Computed values

| crystal | space group | method | result |
|---|---|---|---|
| tetragonal Li2PRbSe4 | I-42m | DFT (PBEsol) | hole eff. mass (directional harmonic avg.) 1.809 m₀; Hill-averaged shear modulus GH 12.48 GPa; Hill-averaged Young's modulus 32.26 GPa; elastic stiffness constant C11 47.42 GPa; elastic stiffness constant C12 26.21 GPa; elastic stiffness constant C13 15.65 GPa |
| monoclinic CMoNNb | P21/m | optB88-vdW | D(E) averaged from about 0.2 eV below to about 0.2 eV above EF 0.430 states/eV per atom |